DFT results

## trigonal Zn₅CdSe₃Te₃ in P3m1
Stillinger-Weber (force field) results
bulk modulus B_0: 68 GPa